DFT results

[MACE-MPA-0 (machine-learned potential)] ZnSnO3 (zinc metastannate) (#12): lowest zone-center optical phonon frequency (negative if imaginary) = 71.79 cm^-1
[PET-OMAD-S+D3(BJ) (machine-learned potential)] KMgLaTeO6 (#216): lowest zone-center optical phonon frequency (negative if imaginary) = -209.2 cm^-1
[non-SCC DFTB (tight binding)] 4H-silicon carbide (#186), uniaxially strained by +0.8% along [1-100]: lowest zone-center optical phonon frequency (negative if imaginary) = 201.2 cm^-1
[rev-vdW-DF2] BP (boron phosphide) (#187): lowest zone-center optical phonon frequency (negative if imaginary) = 40.80 cm^-1
[PET-OMat-S (machine-learned potential)] HfZrTi2Si8 (C222): lowest zone-center optical phonon frequency (negative if imaginary) = 97.49 cm^-1
[DFT (r2SCAN)] Cu2PbGeS4 (#82), (001) in-plane biaxial strain of +1.2%: lowest zone-center optical phonon frequency (negative if imaginary) = 41.01 cm^-1
[DFT (LDA)] SnGeTe2 (#166), (0001) in-plane biaxial strain of +2.4%: lowest zone-center optical phonon frequency (negative if imaginary) = -64.74 cm^-1
[SevenNet-l3i5 (machine-learned potential)] Tl6ClBr5 (#12): lowest zone-center optical phonon frequency (negative if imaginary) = -33.25 cm^-1